Ni7Sc [P-6m2, no. 187]; DFT (r2SCAN); ratio of absorption cross-section to particle volume for a small sphere suspended in water at wavelengths of 400 to 700 nm: 17 μm²/μm³; ratio of absorption cross-section to particle volume for a small sphere suspended in water at wavelengths of 700 to 1350 nm: 3.9 μm²/μm³
TiP-type HfP; DFT (r2SCAN); ratio of absorption cross-section to particle volume for a small sphere suspended in water at wavelengths of 400 to 700 nm: 18 μm²/μm³; ratio of absorption cross-section to particle volume for a small sphere suspended in water at wavelengths of 700 to 1350 nm: 4.9 μm²/μm³